{"formula": "FeP5O15", "sg": "P21/m", "xc": "r²SCAN+U+rVV10", "elastic modulus c11 [GPa]": 54.6, "elastic modulus c12 [GPa]": 14.5, "elastic modulus c13 [GPa]": 4.0, "elastic modulus c22 [GPa]": 108, "elastic modulus c23 [GPa]": 22.7, "elastic modulus c33 [GPa]": 59.4}
{"formula": "Sm3OsO7", "sg": "Cmcm, orthorhombic", "case": "189Os Mössbauer spectrum", "xc": "r2SCAN meta-GGA", "Os IS (vs. 189Ir source) [mm/s]": -0.10}
{"formula": "LuMnSi", "sg": "Pnma, orthorhombic", "xc": "r2SCAN meta-GGA", "formation energy per atom [eV/atom]": -0.66}
{"formula": "Hf2Cr3Ir", "sg": "P63/mmc, hexagonal", "xc": "r2SCAN meta-GGA", "real part of the dielectric function at 633 nm": 4.1, "imaginary permittivity ε″ at 633 nm": 27}
{"formula": "cubic cesium europium chloride", "xc": "r²SCAN+rVV10", "Js [T]": 0.47}
{"formula": "CaLaFeSbO6", "sg": "P1, triclinic", "xc": "r²SCAN+U", "Néel temperature [K]": 23, "mean-field transition temperature TMF [K]": 31, "paramagnetic Curie–Weiss temperature [K]": -39, "width of the magnon spectrum [meV]": 4.8, "maximum magnon velocity [km s⁻¹]": 2.9, "minimum magnon velocity v_min [km s⁻¹]": 1.6}
{"formula": "Hf2Co3Zn2", "sg": "C2/m, monoclinic", "xc": "r2SCAN meta-GGA", "Vzz(Hf) [×10²¹ V/m²]": 9.85, "quadrupole asymmetry parameter for hafnium": 0.17, "magnitude of CQ(Hf) [MHz]": 802, "highest Hf NQR frequency [MHz]": 171, "Vzz(Zn) [×10²¹ V/m²]": 1.66, "quadrupole asymmetry parameter for zinc": 0.36}
{"formula": "EuScSi2O7", "sg": "C2", "xc": "r2SCAN meta-GGA", "spin splitting between the valence band edges [eV]": 0.40, "E_CBM(opposite spin) − E_CBM [eV]": 3.85}
{"formula": "YAg2CuF8", "sg": "P-1, triclinic", "xc": "r²SCAN+U", "occupation n_4d per Ag atom": 9.6, "occupied Ag 4d band centre relative to EF [eV]": -1.77, "occupation n_4d per Y atom": 0.9, "occupied Y 4d band centre relative to EF [eV]": -4.66, "occupation n_3d per Cu atom": 9.1, "occupied Cu 3d band centre relative to EF [eV]": -4.05}
{"formula": "HgPdF4", "sg": "P21/c, monoclinic", "xc": "r2SCAN meta-GGA", "distance to the convex hull [meV per atom]": 14, "cohesion energy [eV/atom]": 2.85, "volumetric mass density [g cm⁻³]": 7.61, "ΔEf with SOC [eV/atom]": -1.489}
{"formula": "Li3Ca2NbO6", "sg": "C2/m, monoclinic", "xc": "r2SCAN meta-GGA", "electron effective mass mn* (density of states) [m_0]": 4.1, "NC (300 K) [per cm³]": 2.1e+20, "energy separation between the two lowest conduction bands [eV]": 0.10, "effective hole mass [m_0]": 2.8, "DOS effective mass m*_DOS (holes) [m_0]": 6.9, "Nv at 300 K [per cm³]": 4.6e+20}
{"formula": "CaLaPt", "sg": "Amm2, orthorhombic", "xc": "r2SCAN meta-GGA", "Fermi-level DOS including spin-orbit effects [per eV per atom]": 0.74, "spin-orbit-corrected cohesive energy E_coh [eV/atom]": 4.48}
{"formula": "KAgZrSeS2", "sg": "P21/m, monoclinic", "xc": "r2SCAN meta-GGA", "mean atomic volume [Å³/atom]": 24.4}
{"formula": "Rb5ClF4", "sg": "C2/m, monoclinic", "xc": "r²SCAN+rVV10", "mean atomic volume [Å³/atom]": 24.1}
{"formula": "Sr2Ir3ZnSn4", "sg": "P-4m2", "xc": "r2SCAN meta-GGA", "mean net atomic charge of Sr from Bader analysis [e]": 1.42, "mean net atomic charge of Ir from Bader analysis [e]": -1.40, "mean net atomic charge of Zn from Bader analysis [e]": 0.04, "mean net atomic charge of Sn from Bader analysis [e]": 0.33}
{"formula": "VN3S2Cl2", "sg": "P-1, triclinic", "xc": "r²SCAN with spin–orbit coupling", "energy separation of the spin-split valence bands [meV]": 0.00, "valence-band spin-splitting strength αv [eV Å]": 0.00, "spin splitting of the conduction band [meV]": 0.00, "conduction-band spin-splitting constant α [eV Å]": 0.00}
{"formula": "In5Bi2", "sg": "C2/m, monoclinic", "xc": "r²SCAN+rVV10", "reflectivity at 450 nm [%]": 77, "reflectivity at 550 nm [%]": 77, "reflectivity at 633 nm [%]": 75, "reflectivity at 650 nm [%]": 75}
{"formula": "LiCa4F10", "sg": "C2/m, monoclinic", "xc": "r2SCAN meta-GGA", "total magnetic moment per atom [Bohr magnetons per atom]": 0.07}
{"formula": "Rb3InP2", "sg": "P-1, triclinic", "xc": "r²SCAN+rVV10", "compression modulus [GPa]": 18}
{"formula": "Sr2ScO3Cl", "sg": "P4/nmm", "xc": "r2SCAN meta-GGA", "magnitude of CQ(Cl) [MHz]": 1.27, "highest Cl NQR frequency [MHz]": 0.637}
{"formula": "Ra(NH3)2(BH4)2", "sg": "Pnc2, orthorhombic", "xc": "HSE06 hybrid DFT", "calculated band gap [eV]": 6.89}
{"formula": "MoMnIrGe", "sg": "F-43m, cubic", "xc": "r2SCAN meta-GGA", "occupation n_4s per Ge atom": 1.3, "occupied Ge 4s band centre relative to EF [eV]": -10.24, "occupation n_4p per Ge atom": 2.9, "occupied Ge 4p band centre relative to EF [eV]": -4.93}
{"formula": "Ta8Nb2Al", "sg": "P-1, triclinic", "xc": "r2SCAN meta-GGA", "unscreened intraband plasma energy [eV]": 4.03, "smallest principal Drude plasma energy ħω_p [eV]": 3.61, "first (lowest) plasmon energy [eV]": 21.09, "localised surface plasmon Q factor (−ε1/ε2) for 633 nm light": 0.39, "solar absorptivity of the opaque material [%]": 34, "VLT (10 nm film) [%]": 27}
{"formula": "SrMnCoP2", "sg": "I-4m2, tetragonal", "xc": "r2SCAN meta-GGA", "mean net atomic charge of Sr from Bader analysis [e]": 1.44, "mean net atomic charge of Mn from Bader analysis [e]": 0.77, "mean net atomic charge of Co from Bader analysis [e]": 0.18, "mean net atomic charge of P from Bader analysis [e]": -1.19}